Simulation summary

At the MACE-MPA-0 (machine-learned potential) level, BaIrRhP2 (space group I-4m2) shows a volume per atom of 21 Å^3/atom.
According to HSE06, AlIn₂P₃ (space group Cmc2₁, No. 36) has a volume per atom of 24 Å^3/atom.
According to BEEF-vdW, SnTa₂Te₆ (space group C2/m, No. 12) has a volume per atom of 31 Å^3/atom.
At the PBEsol level, Mo₆Ti (space group Fmmm, No. 69) shows a volume per atom of 15 Å^3/atom.
According to r2SCAN, Fe2Cu4AlIn7 (space group C2) has a volume per atom of 18 Å^3/atom.
At the r2SCAN level, MgCdZnSe3 (space group P3m1) shows a volume per atom of 26 Å^3/atom.
According to PET-OMAD-S+D3(BJ) (machine-learned potential), MgSbSe₃ (space group R-3, No. 148) has a volume per atom of 24 Å^3/atom.
According to HSE12s, Sr4Au6AlGa (space group Fmm2) has a volume per atom of 26 Å^3/atom.